Compound  Symmetry  Method  Largest local magnetic moment (spin contribution) [μB]
LaMnSbO6  P312  HSE06  2.759